Computed values

According to SCAN+rVV10, WPt$_{6}$Ni in P4/mmm has a density of states within about 0.4 eV of the Fermi energy of 0.699 states/eV per atom, a spin polarisation of the electronic states near the Fermi level of -23.70 % and a largest atomic spin magnetic moment of 1.098 μ_B. At the r²SCAN level, the Ag$_{3}$GaAl$_{2}$ (0 1 0) surface in Pmmn (13.1 Å film) shows an average distance from each atom to its closest neighbor of 2.693 Å, a vertical distance between the film's topmost and bottommost nuclei of 11.47 Å and a minimum interatomic distance of 2.619 Å. According to PET-OMAD-S (machine-learned potential), Hf$_{3}$GaN in Cmcm has a G$_{Hill}$ of 83.50 GPa, an aggregate Young's modulus Y (VRH) of 210.4 GPa, a Hill-averaged Poisson ratio of 0.260, a longitudinal sound velocity v$_{l}$ (polycrystalline) of 4.485 km s⁻¹, a v$_{t}$ (polycrystal) of 2.554 km s⁻¹ and a Debye characteristic temperature from elastic data of 334.9 K. At the MACE-MPA-0 (machine-learned potential) level, TaMoN in R3m (remark: without LO-TO splitting) shows a highest-frequency Γ mode without LO–TO splitting of 457 1/cm. According to GGA-PBEsol, the Ba$_{2}$AuP (11-20) surface in R-3m (9.3 Å film) has a surface energy per unit area of 0.60 J/m2. According to DD-r2SCANH, zinc-blende magnesium selenide in F-43m has a computed energy gap of 4.56 eV. When it is measured, the band gap is 4.05 eV (zinc blende, 300 K). At the PET-OMAD-S (machine-learned potential) level, TiWMoAl in F-43m (remark: without LO-TO splitting) shows a highest-frequency Γ mode without LO–TO splitting of 339 1/cm. At the GGA-PBEsol level, chromium at the niobium position in NbRh in P4/mmm (1 in 16) shows a density of states within about 0.4 eV of the Fermi energy of 0.810 states/eV per atom. At the r2SCAN+rVV10 level, bromine at the selenium position (site 3 of 4) in GeSb$_{4}$Se$_{7}$ in P-3m1 (1 in 28) shows a unit-cell edge length a of 4.040 Å, a c of 22.63 Å, a ⟨d$_{NN}$⟩ (dopant site, 3-fold coordination) of 3.022 Å and a relative change in mean atomic volume of 1.591 %. At the GGA-PBEsol level, ordered Ba$_{0.75}$Sr$_{0.25}$PdTe in C2 (remark: doubtful: the gap is so narrow that the bands may be inverted) shows a CBM effective mass of 0.16 m_e. According to r2SCAN+D3(BJ), Se substituting for S (site 2 of 3) in As2S5 in C2/c (1 in 20) has a unit-cell edge length a of 14.27 Å, a length of lattice vector b of 8.642 Å, a c of 6.225 Å, a mean shortest interatomic distance from the doping site of 2.134 Å and a relative change in mean atomic volume of 0.708 %. At the r²SCAN level, osmium at the iron position (site 3 of 5) in Fe$_{10}$O$_{11}$ in P-1 (1 in 20) (remark: not the ground state) shows a unit-cell edge length a of 5.100 Å, a length of lattice vector b of 6.652 Å, a c of 6.854 Å, a ⟨d$_{NN}$⟩ (dopant site, 6-fold coordination) of 2.097 Å and a relative change in mean atomic volume of 0.655 %. According to HSE06, Au$_{6}$InBi$_{5}$ in R32 has a density of states within about 0.4 eV of the Fermi energy of 0.356 states/eV per atom. At the r²SCAN level, the (001) surface of RuRh2 in I4/mmm (17.0 Å film) shows an average distance from each atom to its closest neighbor of 2.633 Å, a vertical distance between the film's topmost and bottommost nuclei of 14.99 Å and a minimum interatomic distance of 2.605 Å. At the HSE06+D3(BJ) level, a neutral selenium-site vacancy (site 5 of 5) in Hf$_{3}$Sn$_{2}$Se$_{5}$Te$_{5}$ in P1 (30-atom cell) shows a density of states within about 0.4 eV of the Fermi energy of 0.237 states/eV per atom. At the HSE06 level, GaSiO$_{3}$ in P-31m shows a computed energy gap of 5.41 eV. At the GGA-PBEsol level, MnFe$_{2}$C in P2$_{1}$/c shows a cell volume per atom of 8.7 Å^3/atom. At the HISS+SOC level, a nanosheet of Sb$_{2}$SSeI$_{2}$ in Pm (2 layers) (remark: doubtful) shows an E$_{vac}$ − E$_{VBM}$ of 6.15 eV. At the r²SCAN level, a neutral Cu-on-Sc antisite (9-fold site) in Sc2Cu2Si3 in P21/m (28-atom cell) shows a mean outward relaxation of the nearest neighbours around the defect of -0.013 Å and a largest displacement of a host atom of 0.115 Å. According to HSE06, Co$_{3}$Cu$_{4}$Ni in Pm (remark: doubtful: it includes the strain energy of another functional's geometry) has a mixing enthalpy with respect to P2/m Co$_{3}$Ni$_{5}$ and P2/m Co$_{3}$Cu$_{5}$ of 5.355 meV/atom. According to r²SCAN, a neutral iron-site vacancy in Zr$_{4}$FeCu$_{3}$ in P4/mmm (32-atom cell) has a density of states within about 0.4 eV of the Fermi energy of 0.813 states/eV per atom, a spin polarisation of the electronic states near the Fermi level of -3.75 %, a total spin magnetic moment of the cell of 6.047 μ_B and a largest atomic spin magnetic moment of 1.936 μ_B. According to HISS, a film, in (100) orientation, of AgZnVO$_{4}$ (about 8 Å thick, with S for the outermost O) has a conduction band minimum below the vacuum level of 4.45 eV. At the r²SCAN level, phosphorus at the mercury position in stannite Cu$_{2}$HgGeS$_{4}$ (1 in 4) shows a total spin magnetic moment of the cell of 1 μ_B and a largest atomic spin magnetic moment of 0.315 μ_B. At the r²SCAN level, Sr$_{2}$IrAuIn$_{4}$ in Amm2 shows a cell volume per atom of 25.0 Å^3/atom. At the r²SCAN level, K$_{3}$H$_{2}$Cl in P-3m1 shows a bulk modulus B of 15 GPa. According to GGA-PBEsol, copper at the aluminum position in NiAl$_{2}$O$_{4}$ (nickel aluminate) in I4$_{1}$/amd (1 in 8) has a density of states within about 0.4 eV of the Fermi energy of 0.439 states/eV per atom, a spin polarisation of the electronic states near the Fermi level of -80.20 %, a total spin magnetic moment of the cell of 9.986 μ_B and a largest atomic spin magnetic moment of 1.608 μ_B. At the r²SCAN level, YZr$_{5}$Ti$_{6}$Ir$_{6}$ in P-1 (far pair) shows a minimum Y–Y separation of 6.073 Å. According to r2SCAN+rVV10, the CdGeTeO$_{6}$ (11-20) surface in P312 (10.1 Å film) has a conduction band minimum below the vacuum level of 6.22 eV. At the r²SCAN level, the AgSn (1 0 0) surface in I4/m (15.9 Å film) shows an average distance from each atom to its closest neighbor of 2.876 Å, a vertical distance between the film's topmost and bottommost nuclei of 14.27 Å and a minimum interatomic distance of 2.810 Å. According to evGW0@r2SCAN, a neutral scandium-site vacancy (site 1 of 2) in ordered Sc$_{0.5}$Al$_{0.5}$N in R3m (32-atom cell) has a computed widest gap in the density of states around E$_{F}$ of 1.435 eV and a computed electronic gap between occupied and empty levels of 1.194 eV. At the r²SCAN level, the WCr (0 0 1) surface in P4/nmm (12.0 Å film) shows a density of states within about 0.2 eV of the Fermi energy of 0.973 states/eV per atom. According to M05, Sr$_{3}$WO$_{6}$ (tristrontium tungstate) in R-3 has a computed widest gap in the density of states around E$_{F}$ of 5.796 eV and a computed electronic gap between occupied and empty levels of 5.796 eV.